{"formula": "CsCdZnCl5", "sg": "C2/c", "xc": "r²SCAN+rVV10", "electric field gradient Vzz at Cs [×10²¹ V/m²]": 6.58, "quadrupole asymmetry parameter for cesium": 0.01, "magnitude of the Cs quadrupole coupling constant [MHz]": 0.545, "maximum cesium nuclear quadrupole resonance (NQR) frequency [MHz]": 0.117, "electric field gradient Vzz at Cd [×10²¹ V/m²]": -10.3, "quadrupole asymmetry parameter for cadmium": 0.71}
{"formula": "neodymium ferrite", "sg": "Pnma", "xc": "r²SCAN+U", "electron m* (∥ a) [m0]": 2.8, "effective electron mass in the b direction [m0]": 7.8, "electron effective mass me* along the c direction [m0]": 8.9}
{"formula": "TiNi5Al4", "sg": "P4/mmm", "xc": "r²SCAN", "mean-field transition temperature TMF [K]": 249, "Curie-Weiss temperature θCW [K]": 249, "spin wave (SW) bandwidth WSW [meV]": 269}
{"formula": "wulfenite (lead molybdenum oxide)", "sg": "I41/a", "xc": "HSE06", "calculated Eg^dir [eV]": 3.89, "calculated fundamental gap including spin–orbit effects [eV]": 3.59, "calculated SOC-corrected minimum direct gap [eV]": 3.73}
{"formula": "CaNi(AsO4)(OH)", "sg": "P212121", "xc": "r²SCAN+U", "elastic tensor component C11 [GPa]": 180, "elastic tensor component C12 [GPa]": 60.9, "elastic tensor component C13 [GPa]": 67.4, "elastic tensor component C22 [GPa]": 153, "elastic tensor component C23 [GPa]": 62.2, "elastic tensor component C33 [GPa]": 218}
{"formula": "ordered Sr0.625Ca0.375Te", "sg": "R-3m", "xc": "r²SCAN+rVV10 shifted to the HSE06 gap", "ordinary refractive index at 589 nm": 2.54, "n (E ∥ c, λ = 589 nm)": 2.55}
{"formula": "Li4SrBr6", "sg": "Cmcm", "xc": "r²SCAN + SOC", "Eg (r2SCAN+SOC) [eV]": 4.88}
{"formula": "Fe3NiRh6", "sg": "P21/m", "xc": "r²SCAN", "formation energy from the elements [eV/atom]": -0.08}
{"formula": "NdRh2Ge2", "sg": "I4/mmm", "xc": "r²SCAN", "L* value": 73, "CIELAB red-green coordinate a*": 4, "CIELAB b* (+ yellow, − blue)": 4, "CIELAB chroma C*": 5}
{"formula": "BiIrS2", "sg": "R-3m", "xc": "r²SCAN", "bismuth 6s occupation number per atom": 1.9, "barycentre of the filled part of the Bi 6s band referenced to the Fermi energy [eV]": -10.88, "bismuth 6p occupation number per atom": 2.8, "barycentre of the filled part of the Bi 6p band referenced to the Fermi energy [eV]": -2.87, "iridium 5d occupation number per atom": 7.6, "barycentre of the filled part of the Ir 5d band referenced to the Fermi energy [eV]": -3.01}
{"formula": "Y2Sc2CSb2", "sg": "I4/mmm", "xc": "r²SCAN", "electric field gradient Vzz at C [×10²¹ V/m²]": 1.05, "quadrupole asymmetry parameter for carbon": 0.00, "electric field gradient Vzz at Sb [×10²¹ V/m²]": -0.29, "quadrupole asymmetry parameter for antimony": 0.00, "magnitude of the Sb quadrupole coupling constant [MHz]": 3.87, "maximum antimony nuclear quadrupole resonance (NQR) frequency [MHz]": 1.16}
{"formula": "Y3PtAl3Sn2", "sg": "P-62m", "xc": "r²SCAN", "position of the reflectivity dip [nm]": 440, "reflectivity at the dip [%]": 47}
{"formula": "AcZnGeH", "sg": "P3m1", "xc": "r²SCAN", "calculated SOC-corrected minimum direct gap [eV]": 1.32}
{"formula": "NiNb4S8", "sg": "P63/mmc", "xc": "r²SCAN", "electric field gradient Vzz at Ni [×10²¹ V/m²]": -0.40, "quadrupole asymmetry parameter for nickel": 0.00, "magnitude of the Ni quadrupole coupling constant [MHz]": 1.56, "maximum nickel nuclear quadrupole resonance (NQR) frequency [MHz]": 0.781}
{"formula": "Ca5P4", "sg": "Cmce", "xc": "r²SCAN", "elastic tensor component C44 [GPa]": 27.1, "elastic tensor component C55 [GPa]": 42.4, "elastic tensor component C66 [GPa]": 22.7}
{"formula": "TiTa5Mn4", "sg": "P4/mmm", "xc": "r²SCAN", "modulus of elasticity in shear [GPa]": 111, "modulus of elasticity [GPa]": 286, "transverse contraction ratio": 0.29, "density ρ [g/cm³]": 13.2, "modulus of hydrostatic compression [GPa]": 224, "universal anisotropy factor AU": 0.32}
{"formula": "Ti4VIr3", "sg": "Pmmm", "xc": "r²SCAN", "formation energy from the elements [eV/atom]": -0.80}
{"formula": "Ca2Ir3AuGa4", "sg": "P-4m2", "xc": "r²SCAN", "Bader partial charge averaged over Ca sites [e]": 1.45, "Bader partial charge averaged over Ir sites [e]": -1.32, "Bader partial charge averaged over Au sites [e]": -0.75, "Bader partial charge averaged over Ga sites [e]": 0.46}
{"formula": "RhZn7", "sg": "Fm-3m", "xc": "r²SCAN", "electric field gradient Vzz at Rh [×10²¹ V/m²]": 0.00}
{"formula": "Ti5Ni4Ir", "sg": "P4/mmm", "xc": "r²SCAN", "density of states at the Fermi energy [per eV per atom]": 0.78}
{"formula": "ThPtSi", "sg": "I41md", "xc": "r²SCAN", "ε2^inter(0.5 eV)": 39, "ε2^inter(0.75 eV)": 34, "ε2^inter(1 eV)": 37, "ε2^inter(1.25 eV)": 20, "ε2^inter(1.5 eV)": 16, "ε2^inter(2 eV)": 14}
{"formula": "Y2AlGe6", "sg": "C2/m", "xc": "r²SCAN", "germanium 4p occupation number per atom": 2.8, "barycentre of the filled part of the Ge 4p band referenced to the Fermi energy [eV]": -3.72}
{"formula": "Mg3Pt2Au", "sg": "P4/mmm", "xc": "r²SCAN", "modulus of elasticity in shear [GPa]": 50.1, "modulus of elasticity [GPa]": 132, "transverse contraction ratio": 0.31, "density ρ [g/cm³]": 11.3, "modulus of hydrostatic compression [GPa]": 118, "universal anisotropy factor AU": 1.2}
{"formula": "LaSc3Al4", "sg": "Pmma", "xc": "r²SCAN", "C_abs/V of a small sphere in water (400–700 nm) [μm²/μm³]": 14, "C_abs/V of a small sphere in water (700–1350 nm) [μm²/μm³]": 4.6}
{"formula": "RhIr3", "sg": "I4/mmm", "xc": "r²SCAN", "intraband plasma frequency [eV]": 8.95, "vF,rms [×10⁵ m/s]": 6.81, "ρ0λ product [×10⁻¹⁶ Ω m²]": 4.43, "lowest Drude plasma frequency [eV]": 8.33, "Drude plasma energy (maximum over directions) [eV]": 9.25, "product of resistivity and electron mean free path along the most favourable axis [×10⁻¹⁶ Ω m²]": 4.21}
{"formula": "Ba2GaPuS5", "sg": "Cmc21", "xc": "r²SCAN+rVV10", "Bader partial charge averaged over Ba sites [e]": 1.49, "Bader partial charge averaged over Ga sites [e]": 1.25, "Bader partial charge averaged over Pu sites [e]": 1.80, "Bader partial charge averaged over S sites [e]": -1.21}
{"formula": "CaY2ZrN4", "sg": "P2/m", "xc": "r²SCAN", "formation energy from the elements [eV/atom]": -1.78}
{"formula": "C13H14Cl2SiZr", "sg": "P-1", "xc": "r²SCAN+rVV10 shifted to the HSE06 gap", "direct optical absorption onset E_onset at 1 μm⁻¹ [eV]": 3.73, "calculated onset energy in excess of the band gap Eg [eV]": 0.03, "direct optical absorption onset E_onset at 10 μm⁻¹ [eV]": 4.29, "absorption coefficient at 589 nm from direct transitions [per μm]": 0.00, "maximum theoretical PV efficiency for a 0.5-micrometer-thick absorber (direct absorption only) [%]": 0.5}
{"formula": "LaYIrZn", "sg": "F-43m", "xc": "r²SCAN", "remark": "metallic, and in good metals electrons carry most of the heat", "κel at room temperature from the Wiedemann–Franz relation [W/m·K]": 27, "K/G": 3.17, "longitudinal sound velocity [km/s]": 3.76, "vt [km/s]": 1.77, "average sound speed v_avg [km/s]": 2.00, "Debye temperature (ΘD) [K]": 210, "minimal lattice thermal conductivity (k_min) [W/m·K]": 0.51}
{"formula": "Y4Ni4In", "sg": "C2/m", "xc": "r²SCAN", "partial DOS of Y 4d states at EF per eV and Y atom": 0.75, "partial DOS of Ni 3d states at EF per eV and Ni atom": 0.50, "partial DOS of In 5s states at EF per eV and In atom": 0.028, "partial DOS of In 5p states at EF per eV and In atom": 0.72}
{"formula": "SrPt4Ge2", "sg": "P42/mnm", "xc": "r²SCAN", "remark": "metallic, and in good metals electrons carry most of the heat", "K/G": 2.98, "longitudinal sound velocity [km/s]": 4.13, "vt [km/s]": 1.99, "average sound speed v_avg [km/s]": 2.24, "Debye temperature (ΘD) [K]": 255, "minimal lattice thermal conductivity (k_min) [W/m·K]": 0.66}
{"formula": "Sc2CuSb4", "sg": "P-4m2", "xc": "r²SCAN", "mean Bader basin volume V_Bader of Sc [Å³]": 12.5, "mean Bader basin volume V_Bader of Cu [Å³]": 15.8, "mean Bader basin volume V_Bader of Sb [Å³]": 30.3}